DFT results

## MgCuGa (P-62m)
PET-OMat-S (machine-learned potential) results
remark: without LO-TO splitting
highest Γ-point phonon frequency: 227 cm⁻¹

## Ba5Se4Te (I4/m), at the lattice parameters of Sr5Se4Te
r2SCAN results
remark: without LO-TO splitting
highest Γ-point phonon frequency: 178 cm⁻¹